First-principles data

PBEsol run on B2 IrAl [Pm-3m] (remark: doubtful) finished: density of states N(E) averaged over approximately E_F ± 0.2 eV = 0.236 states/eV per atom
PBEsol run on MnCo₂ [P-3m1], uniaxial ε_[1-100] = +2%, ε_⊥ = 0 finished: density of states N(E) averaged over approximately E_F ± 0.2 eV = 1.605 states/eV per atom, Fermi velocity averaged over the Fermi surface = 2.752 10⁵ m/s, energy difference ΔE with respect to the unstrained lattice = 6.560 meV/atom, tension-positive uniaxial stress = 10.36 GPa
LDA run on V3BiSb [R-3m], +1% biaxial strain in the (0001) plane, other dimensions held finished: density of states N(E) averaged over approximately E_F ± 0.2 eV = 1.092 states/eV per atom
PBEsol run on Zr₂Nb₃C₂N₃ [R3m], 6 GPa finished: density of states N(E) averaged over approximately E_F ± 0.2 eV = 0.325 states/eV per atom
r2SCAN run on Cd₂AuAg [Fm-3m] finished: density of states N(E) averaged over approximately E_F ± 0.2 eV = 0.241 states/eV per atom, Fermi velocity averaged over the Fermi surface = 15.02 10⁵ m/s
PBEsol run on CuSr2CBr [P4mm], on the lattice of NaSr2CBr finished: density of states N(E) averaged over approximately E_F ± 0.2 eV = 0.415 states/eV per atom
r2SCAN+rVV10 run on AgCuAl [C2/m], -1.5% biaxial strain parallel to (001) finished: density of states N(E) averaged over approximately E_F ± 0.2 eV = 0.234 states/eV per atom
PBE run on Se [Pm-3m] finished: density of states N(E) averaged over approximately E_F ± 0.2 eV = 0.502 states/eV per atom, Fermi velocity averaged over the Fermi surface = 15.95 10⁵ m/s